Relaxed structures from a DFT study of the solute Sb on the (111) surface of Cu (Fm-3m); unreconstructed, with the A step (close-packed, with a square microfacet), on the vicinal (557) surface with terraces 12.4 Å wide, one Sb per 7.6 Å of step

They can include metastable forms, forms that only their symmetry keeps from distorting, and reference structures, such as a clean host or a free molecule. Many lattices were held, and may come from another functional.

A slab (83 Cu and 1 Sb atoms), relaxed in PBEsol with the first 42 atoms held:
84
Lattice="7.5721 0 0 3.786 12.5568 0 0 0 23.7" pbc="T T F"
Cu 3.155 8.561 5.507
Cu 5.679 8.561 5.507
Cu 8.203 8.561 5.507
Cu 4.417 10.718 5.866
Cu 6.941 10.718 5.866
Cu 9.465 10.718 5.866
Cu 1.893 0.317 6.224
Cu 4.417 0.317 6.224
Cu 6.941 0.317 6.224
Cu 3.155 2.473 6.583
Cu 5.679 2.473 6.583
Cu 8.203 2.473 6.583
Cu 1.893 4.63 6.942
Cu 4.417 4.63 6.942
Cu 6.941 4.63 6.942
Cu 3.155 6.786 7.301
Cu 5.679 6.786 7.301
Cu 8.203 6.786 7.301
Cu 4.417 8.942 7.659
Cu 6.941 8.942 7.659
Cu 9.465 8.942 7.659
Cu 5.679 11.098 8.018
Cu 8.203 11.098 8.018
Cu 10.727 11.098 8.018
Cu 0.631 0.698 8.377
Cu 3.155 0.698 8.377
Cu 5.679 0.698 8.377
Cu 1.893 2.854 8.736
Cu 4.417 2.854 8.736
Cu 6.941 2.854 8.736
Cu 3.155 5.01 9.094
Cu 5.679 5.01 9.094
Cu 8.203 5.01 9.094
Cu 4.417 7.166 9.453
Cu 6.941 7.166 9.453
Cu 9.465 7.166 9.453
Cu 3.155 9.322 9.812
Cu 5.679 9.322 9.812
Cu 8.203 9.322 9.812
Cu 4.417 11.479 10.171
Cu 6.941 11.479 10.171
Cu 9.465 11.479 10.171
Cu 1.895 1.075 10.508
Cu 4.415 1.075 10.508
Cu 6.941 1.069 10.515
Cu 3.155 3.237 10.868
Cu 5.68 3.234 10.865
Cu 8.203 3.234 10.865
Cu 1.891 5.397 11.236
Cu 4.419 5.397 11.236
Cu 6.941 5.399 11.229
Cu 3.155 7.538 11.599
Cu 5.676 7.541 11.6
Cu 8.206 7.541 11.6
Cu 6.941 9.7 11.948
Cu 4.404 9.705 11.961
Cu 9.478 9.705 11.961
Cu 10.727 11.841 12.316
Cu 5.681 11.86 12.299
Cu 8.201 11.86 12.299
Cu 0.63 1.462 12.643
Cu 3.155 1.468 12.644
Cu 5.68 1.462 12.643
Cu 1.892 3.644 12.99
Cu 4.418 3.644 12.99
Cu 6.941 3.647 12.986
Cu 3.155 5.788 13.419
Cu 5.685 5.794 13.422
Cu 8.197 5.794 13.422
Cu 4.44 7.901 13.732
Cu 6.941 7.937 13.719
Cu 9.442 7.901 13.732
Cu 5.721 10.097 14.093
Cu 8.161 10.097 14.093
Cu 4.443 12.287 14.44
Cu 6.941 12.261 14.421
Cu 9.44 12.287 14.44
Sb 3.155 10.001 14.619
Cu 1.896 1.831 14.775
Cu 4.415 1.831 14.775
Cu 6.941 1.837 14.766
Cu 3.155 3.929 15.055
Cu 5.679 3.933 15.052
Cu 8.203 3.933 15.052

A slab (83 Cu and 1 Sb atoms), relaxed in PBEsol with the first 42 atoms held:
84
Lattice="7.5721 0 0 3.786 12.5568 0 0 0 23.7" pbc="T T F"
Cu 3.155 8.561 5.507
Cu 5.679 8.561 5.507
Cu 8.203 8.561 5.507
Cu 4.417 10.718 5.866
Cu 6.941 10.718 5.866
Cu 9.465 10.718 5.866
Cu 1.893 0.317 6.224
Cu 4.417 0.317 6.224
Cu 6.941 0.317 6.224
Cu 3.155 2.473 6.583
Cu 5.679 2.473 6.583
Cu 8.203 2.473 6.583
Cu 1.893 4.63 6.942
Cu 4.417 4.63 6.942
Cu 6.941 4.63 6.942
Cu 3.155 6.786 7.301
Cu 5.679 6.786 7.301
Cu 8.203 6.786 7.301
Cu 4.417 8.942 7.659
Cu 6.941 8.942 7.659
Cu 9.465 8.942 7.659
Cu 5.679 11.098 8.018
Cu 8.203 11.098 8.018
Cu 10.727 11.098 8.018
Cu 0.631 0.698 8.377
Cu 3.155 0.698 8.377
Cu 5.679 0.698 8.377
Cu 1.893 2.854 8.736
Cu 4.417 2.854 8.736
Cu 6.941 2.854 8.736
Cu 3.155 5.01 9.094
Cu 5.679 5.01 9.094
Cu 8.203 5.01 9.094
Cu 4.417 7.166 9.453
Cu 6.941 7.166 9.453
Cu 9.465 7.166 9.453
Cu 3.155 9.322 9.812
Cu 5.679 9.322 9.812
Cu 8.203 9.322 9.812
Cu 4.417 11.479 10.171
Cu 6.941 11.479 10.171
Cu 9.465 11.479 10.171
Cu 1.893 1.079 10.508
Cu 4.417 1.085 10.502
Cu 6.941 1.079 10.508
Cu 3.153 3.242 10.869
Cu 5.681 3.242 10.869
Cu 8.203 3.232 10.867
Cu 4.417 5.403 11.243
Cu 1.882 5.403 11.27
Cu 6.952 5.403 11.27
Cu 3.156 7.55 11.6
Cu 5.678 7.55 11.6
Cu 8.203 7.555 11.599
Cu 6.941 9.724 11.945
Cu 9.465 9.724 11.945
Cu 4.417 9.716 11.952
Cu 5.679 11.88 12.3
Cu 8.203 11.883 12.29
Cu 10.727 11.88 12.3
Cu 3.159 1.471 12.643
Cu 5.675 1.471 12.643
Cu 0.631 1.465 12.653
Cu 1.891 3.619 13.006
Cu 6.943 3.619 13.006
Cu 4.417 3.651 12.998
Cu 3.199 5.818 13.45
Cu 5.635 5.818 13.45
Cu 4.417 7.992 13.731
Cu 6.893 8.047 13.741
Cu 9.513 8.047 13.741
Sb 8.203 5.872 14.027
Cu 3.162 10.125 14.09
Cu 5.672 10.125 14.09
Cu 8.203 10.121 14.077
Cu 4.417 12.213 14.434
Cu 6.95 12.212 14.428
Cu 9.456 12.212 14.428
Cu 1.913 1.72 14.783
Cu 6.921 1.72 14.783
Cu 4.417 1.773 14.777
Cu 3.156 3.858 15.069
Cu 5.678 3.858 15.069
Cu 8.203 3.674 15.227

A slab (83 Cu and 1 Sb atoms), relaxed in PBEsol with the first 42 atoms held:
84
Lattice="7.5721 0 0 3.786 12.5568 0 0 0 23.7" pbc="T T F"
Cu 3.155 8.561 5.507
Cu 5.679 8.561 5.507
Cu 8.203 8.561 5.507
Cu 4.417 10.718 5.866
Cu 6.941 10.718 5.866
Cu 9.465 10.718 5.866
Cu 1.893 0.317 6.224
Cu 4.417 0.317 6.224
Cu 6.941 0.317 6.224
Cu 3.155 2.473 6.583
Cu 5.679 2.473 6.583
Cu 8.203 2.473 6.583
Cu 1.893 4.63 6.942
Cu 4.417 4.63 6.942
Cu 6.941 4.63 6.942
Cu 3.155 6.786 7.301
Cu 5.679 6.786 7.301
Cu 8.203 6.786 7.301
Cu 4.417 8.942 7.659
Cu 6.941 8.942 7.659
Cu 9.465 8.942 7.659
Cu 5.679 11.098 8.018
Cu 8.203 11.098 8.018
Cu 10.727 11.098 8.018
Cu 0.631 0.698 8.377
Cu 3.155 0.698 8.377
Cu 5.679 0.698 8.377
Cu 1.893 2.854 8.736
Cu 4.417 2.854 8.736
Cu 6.941 2.854 8.736
Cu 3.155 5.01 9.094
Cu 5.679 5.01 9.094
Cu 8.203 5.01 9.094
Cu 4.417 7.166 9.453
Cu 6.941 7.166 9.453
Cu 9.465 7.166 9.453
Cu 3.155 9.322 9.812
Cu 5.679 9.322 9.812
Cu 8.203 9.322 9.812
Cu 4.417 11.479 10.171
Cu 6.941 11.479 10.171
Cu 9.465 11.479 10.171
Cu 1.891 1.08 10.51
Cu 4.417 1.078 10.509
Cu 6.943 1.08 10.51
Cu 3.149 3.238 10.871
Cu 5.685 3.238 10.871
Cu 8.203 3.237 10.856
Cu 1.892 5.401 11.244
Cu 4.417 5.396 11.239
Cu 6.942 5.401 11.244
Cu 3.154 7.54 11.607
Cu 5.68 7.54 11.607
Cu 8.203 7.537 11.615
Cu 4.417 9.705 11.954
Cu 6.94 9.707 11.95
Cu 9.467 9.707 11.95
Cu 5.678 11.868 12.302
Cu 8.203 11.865 12.298
Cu 10.728 11.868 12.302
Cu 0.631 1.475 12.646
Cu 3.15 1.469 12.64
Cu 5.684 1.469 12.64
Cu 4.417 3.642 12.987
Cu 1.878 3.651 12.992
Cu 6.956 3.651 12.992
Cu 3.166 5.809 13.43
Cu 5.668 5.809 13.43
Cu 8.203 5.812 13.458
Cu 4.417 7.957 13.737
Cu 6.939 7.955 13.732
Cu 9.468 7.955 13.732
Cu 3.154 10.087 14.083
Cu 5.68 10.087 14.083
Cu 8.203 10.089 14.08
Cu 4.417 12.213 14.421
Cu 6.938 12.221 14.421
Cu 9.468 12.221 14.421
Cu 4.417 1.785 14.748
Cu 1.895 1.782 14.771
Cu 6.939 1.782 14.771
Cu 3.195 3.911 15.063
Cu 5.639 3.911 15.063
Sb 8.203 4.029 15.461

A slab (84 Cu and 1 Sb atoms), relaxed in PBEsol with the first 42 atoms held:
85
Lattice="7.5721 0 0 3.786 12.5568 0 0 0 23.7" pbc="T T F"
Cu 3.155 8.561 5.507
Cu 5.679 8.561 5.507
Cu 8.203 8.561 5.507
Cu 4.417 10.718 5.866
Cu 6.941 10.718 5.866
Cu 9.465 10.718 5.866
Cu 1.893 0.317 6.224
Cu 4.417 0.317 6.224
Cu 6.941 0.317 6.224
Cu 3.155 2.473 6.583
Cu 5.679 2.473 6.583
Cu 8.203 2.473 6.583
Cu 1.893 4.63 6.942
Cu 4.417 4.63 6.942
Cu 6.941 4.63 6.942
Cu 3.155 6.786 7.301
Cu 5.679 6.786 7.301
Cu 8.203 6.786 7.301
Cu 4.417 8.942 7.659
Cu 6.941 8.942 7.659
Cu 9.465 8.942 7.659
Cu 5.679 11.098 8.018
Cu 8.203 11.098 8.018
Cu 10.727 11.098 8.018
Cu 0.631 0.698 8.377
Cu 3.155 0.698 8.377
Cu 5.679 0.698 8.377
Cu 1.893 2.854 8.736
Cu 4.417 2.854 8.736
Cu 6.941 2.854 8.736
Cu 3.155 5.01 9.094
Cu 5.679 5.01 9.094
Cu 8.203 5.01 9.094
Cu 4.417 7.166 9.453
Cu 6.941 7.166 9.453
Cu 9.465 7.166 9.453
Cu 3.155 9.322 9.812
Cu 5.679 9.322 9.812
Cu 8.203 9.322 9.812
Cu 4.417 11.479 10.171
Cu 6.941 11.479 10.171
Cu 9.465 11.479 10.171
Cu 1.892 1.08 10.511
Cu 4.418 1.08 10.511
Cu 6.941 1.077 10.512
Cu 3.155 3.236 10.861
Cu 5.681 3.243 10.867
Cu 8.201 3.243 10.867
Cu 1.892 5.4 11.236
Cu 4.418 5.4 11.236
Cu 6.941 5.404 11.242
Cu 3.155 7.54 11.623
Cu 5.684 7.552 11.601
Cu 8.199 7.552 11.601
Cu 4.419 9.701 11.957
Cu 6.941 9.694 11.966
Cu 9.463 9.701 11.957
Cu 5.677 11.868 12.301
Cu 8.205 11.868 12.301
Cu 10.727 11.866 12.302
Cu 0.629 1.472 12.648
Cu 3.155 1.463 12.64
Cu 5.681 1.472 12.648
Cu 1.891 3.636 12.99
Cu 4.419 3.636 12.99
Cu 6.941 3.644 12.991
Cu 3.155 5.799 13.42
Cu 5.628 5.814 13.398
Cu 8.254 5.814 13.398
Cu 4.412 7.969 13.753
Cu 6.941 7.971 13.795
Cu 9.47 7.969 13.753
Cu 3.155 10.106 14.085
Cu 5.677 10.108 14.085
Cu 8.205 10.108 14.085
Cu 4.417 12.233 14.431
Cu 6.941 12.236 14.428
Cu 9.465 12.233 14.431
Cu 1.886 1.808 14.764
Cu 4.424 1.808 14.764
Cu 6.941 1.809 14.767
Cu 3.155 3.905 15.049
Cu 5.66 3.932 15.1
Cu 8.222 3.932 15.1
Sb 6.941 6.127 15.651

A slab (84 Cu and 1 Sb atoms), relaxed in PBEsol with the first 42 atoms held:
85
Lattice="7.5721 0 0 3.786 12.5568 0 0 0 23.7" pbc="T T F"
Cu 3.155 8.561 5.507
Cu 5.679 8.561 5.507
Cu 8.203 8.561 5.507
Cu 4.417 10.718 5.866
Cu 6.941 10.718 5.866
Cu 9.465 10.718 5.866
Cu 1.893 0.317 6.224
Cu 4.417 0.317 6.224
Cu 6.941 0.317 6.224
Cu 3.155 2.473 6.583
Cu 5.679 2.473 6.583
Cu 8.203 2.473 6.583
Cu 1.893 4.63 6.942
Cu 4.417 4.63 6.942
Cu 6.941 4.63 6.942
Cu 3.155 6.786 7.301
Cu 5.679 6.786 7.301
Cu 8.203 6.786 7.301
Cu 4.417 8.942 7.659
Cu 6.941 8.942 7.659
Cu 9.465 8.942 7.659
Cu 5.679 11.098 8.018
Cu 8.203 11.098 8.018
Cu 10.727 11.098 8.018
Cu 0.631 0.698 8.377
Cu 3.155 0.698 8.377
Cu 5.679 0.698 8.377
Cu 1.893 2.854 8.736
Cu 4.417 2.854 8.736
Cu 6.941 2.854 8.736
Cu 3.155 5.01 9.094
Cu 5.679 5.01 9.094
Cu 8.203 5.01 9.094
Cu 4.417 7.166 9.453
Cu 6.941 7.166 9.453
Cu 9.465 7.166 9.453
Cu 3.155 9.322 9.812
Cu 5.679 9.322 9.812
Cu 8.203 9.322 9.812
Cu 4.417 11.479 10.171
Cu 6.941 11.479 10.171
Cu 9.465 11.479 10.171
Cu 1.894 1.079 10.508
Cu 4.417 1.073 10.517
Cu 6.94 1.079 10.508
Cu 3.155 3.234 10.868
Cu 5.679 3.234 10.868
Cu 8.203 3.245 10.861
Cu 1.897 5.402 11.239
Cu 4.417 5.404 11.238
Cu 6.937 5.402 11.239
Cu 8.203 7.539 11.606
Cu 3.162 7.551 11.624
Cu 5.672 7.551 11.624
Cu 4.417 9.71 11.943
Cu 6.945 9.702 11.939
Cu 9.461 9.702 11.939
Cu 5.677 11.864 12.298
Cu 8.203 11.855 12.333
Cu 10.729 11.864 12.298
Cu 0.631 1.472 12.636
Cu 3.152 1.45 12.657
Cu 5.682 1.45 12.657
Cu 1.895 3.649 12.989
Cu 4.417 3.644 12.985
Cu 6.939 3.649 12.989
Cu 3.16 5.81 13.434
Cu 5.674 5.81 13.434
Cu 8.203 5.798 13.425
Cu 6.952 7.931 13.736
Cu 9.454 7.931 13.736
Cu 4.417 7.964 13.792
Cu 3.091 10.059 14.064
Cu 5.743 10.059 14.064
Cu 8.203 10.076 14.087
Cu 4.417 12.307 14.435
Cu 6.933 12.219 14.476
Cu 9.473 12.219 14.476
Cu 1.9 1.83 14.773
Cu 4.417 1.799 14.774
Cu 6.934 1.83 14.773
Cu 3.161 3.919 15.046
Cu 5.673 3.919 15.046
Cu 8.203 3.927 15.049
Sb 4.417 10.468 16.149

A slab (84 Cu and 1 Sb atoms), relaxed in PBEsol with the first 42 atoms held:
85
Lattice="7.5721 0 0 3.786 12.5568 0 0 0 23.7" pbc="T T F"
Cu 3.155 8.561 5.507
Cu 5.679 8.561 5.507
Cu 8.203 8.561 5.507
Cu 4.417 10.718 5.866
Cu 6.941 10.718 5.866
Cu 9.465 10.718 5.866
Cu 1.893 0.317 6.224
Cu 4.417 0.317 6.224
Cu 6.941 0.317 6.224
Cu 3.155 2.473 6.583
Cu 5.679 2.473 6.583
Cu 8.203 2.473 6.583
Cu 1.893 4.63 6.942
Cu 4.417 4.63 6.942
Cu 6.941 4.63 6.942
Cu 3.155 6.786 7.301
Cu 5.679 6.786 7.301
Cu 8.203 6.786 7.301
Cu 4.417 8.942 7.659
Cu 6.941 8.942 7.659
Cu 9.465 8.942 7.659
Cu 5.679 11.098 8.018
Cu 8.203 11.098 8.018
Cu 10.727 11.098 8.018
Cu 0.631 0.698 8.377
Cu 3.155 0.698 8.377
Cu 5.679 0.698 8.377
Cu 1.893 2.854 8.736
Cu 4.417 2.854 8.736
Cu 6.941 2.854 8.736
Cu 3.155 5.01 9.094
Cu 5.679 5.01 9.094
Cu 8.203 5.01 9.094
Cu 4.417 7.166 9.453
Cu 6.941 7.166 9.453
Cu 9.465 7.166 9.453
Cu 3.155 9.322 9.812
Cu 5.679 9.322 9.812
Cu 8.203 9.322 9.812
Cu 4.417 11.479 10.171
Cu 6.941 11.479 10.171
Cu 9.465 11.479 10.171
Cu 1.893 1.072 10.512
Cu 4.417 1.082 10.506
Cu 6.941 1.082 10.506
Cu 3.155 3.238 10.866
Cu 5.679 3.232 10.87
Cu 8.203 3.238 10.866
Cu 1.893 5.407 11.248
Cu 4.419 5.404 11.241
Cu 6.939 5.404 11.241
Cu 3.159 7.544 11.604
Cu 5.679 7.548 11.644
Cu 8.199 7.544 11.604
Cu 4.42 9.702 11.945
Cu 6.938 9.702 11.945
Cu 9.465 9.706 11.938
Cu 5.679 11.855 12.311
Cu 8.202 11.866 12.298
Cu 10.728 11.866 12.298
Cu 0.631 1.464 12.645
Cu 3.155 1.464 12.645
Cu 5.679 1.447 12.656
Cu 1.893 3.642 12.988
Cu 4.42 3.644 12.986
Cu 6.938 3.644 12.986
Cu 3.164 5.791 13.431
Cu 5.679 5.809 13.441
Cu 8.194 5.791 13.431
Cu 9.465 7.899 13.72
Cu 4.412 7.955 13.783
Cu 6.946 7.955 13.783
Cu 3.216 10.129 14.078
Cu 5.679 10.105 14.086
Cu 8.142 10.129 14.078
Cu 4.426 12.252 14.435
Cu 6.932 12.252 14.435
Cu 9.465 12.212 14.474
Cu 1.893 1.809 14.773
Cu 4.421 1.798 14.774
Cu 6.937 1.798 14.774
Cu 3.159 3.902 15.045
Cu 5.679 3.908 15.045
Cu 8.199 3.902 15.045
Sb 9.465 9.097 15.935
